First-principles data

orthorhombic InNi₂Th (Pmma) by r2SCAN meta-GGA => ΔH_f -0.45 eV/atom
monoclinic Sr(SCN)₂ (strontium thiocyanate) (C2/c) by HSE06 hybrid DFT => ΔH_f -0.47 eV/atom
CdGeO3 ilmenite (R-3), (0001) surface by r2SCAN meta-GGA => CBM depth below vacuum (semi-local functional) 3.46 eV, IE (semilocal DFT) 5.79 eV
GaAlN2 (I-42d) by r2SCAN+rVV10 => ΔH_f -1.18 eV/atom
triclinic AgInS₅Zn₃ (P1) by r2SCAN meta-GGA => theoretical density 4.48 g/cm^3, decomposition energy ΔE_d (compound minus competing phases) 15 meV atom⁻¹, cohesive energy (E_coh) 3.25 eV/atom
Ba2La3Si7 (P-62m) by r2SCAN meta-GGA => bulk modulus K 59 GPa
rhombohedral CaN₂Th (R3̄m) by r2SCAN meta-GGA => ΔH_f -1.63 eV/atom
FeSe2 (Pa-3) by HSE06 hybrid DFT => calculated energy gap 1.58 eV [observed: FeSe2 (orthorhombic, Pnnm): band gap 1.0 eV]